{"formula": "bare Ru(0001) vs. hydroxylated m-ZrO2(-111), σ(μ-OH) = 4.5 nm⁻²", "case": "initial uptake of tricarbonyl(trimethylenemethane)ruthenium after the inhibitor butylphosphonic acid (100 Pa; a layer with a one-molecule gap in each cell wherever it stays), precursor at 10 Pa", "xc": "transition-state theory on r²SCAN+rVV10 (no better than guessing on published processes)", "remark": "this method missed its lab check on sticking probabilities; first steps on ideal surfaces, not a film's selectivity; this approach missed its lab check on selectivity; uptake on Ru(0001) is rough; uptake on ZrO2 is rough", "log10 of the ratio of the uptake rate on Ru(0001) to that on ZrO2 at 150 °C": 3.9, "log10 of the ratio of the uptake rate on Ru(0001) to that on ZrO2 at 250 °C": 3.0}